| compound | case | functional | remark | excess activation energy of vacancy-mediated hopping over Zr's own (hop barrier difference less vacancy binding) [eV] |
|---|---|---|---|---|
| Ti atom occupying an Zr site in amorphous Ru50Zr50 | site-averaged | PBEsol on r²SCAN geometries | the same calculation in r2SCAN missed its lab check; a learned potential made the glass; only 1 site gave a value; sites were chosen for an easy hop of the host's atom | 0.18 |
| Ge atom occupying an Zr site in amorphous Ru50Zr50 | site-averaged | DFT-r2SCAN | this method missed its lab check; a learned potential made the glass; only 1 site gave a value; sites were chosen for an easy hop of the host's atom | -0.21 |
| Si on Zr's site in amorphous Ni50Zr50 | mean over sites | RPBE on r²SCAN geometries | the same calculation in r2SCAN missed its lab check; a learned potential made the glass; some hops differ from the host atom's; only 1 site gave a value; sites were chosen for an easy hop of the host's atom | 0.24 |